formula & symmetry & case & functional & result \\
\hline
GeMg$_{2}$SiSr$_{2}$ & No. 26 & - & PET-OMAD-S (machine-learned potential) & bulk modulus B$_{0}$ 42 GPa \\
AlO$_{3}$Ti & No. 148 & +1% biaxial strain in the (0001) plane, other dimensions held & DFT (r2SCAN) & mean density of states in a window of roughly ±0.2 eV centred on E$_{F}$ 0.400 states/eV per atom; near-E$_{F}$ spin polarization 100 %; largest local magnetic moment (spin contribution) 0.738 Bohr magnetons; E$_{strain}$ 3.346 meV/atom; average in-plane stress (σ$_{xx}$ + σ$_{yy}$)/2 (tensile > 0) 5.444 GPa \\